formula & system & theory & remark & γ_surf [J m⁻²] \\
\hline
B2 FeSi & (110) surface, 5.8 Å film & WC & doubtful: it includes the strain energy of another functional's geometry & 2.13 \\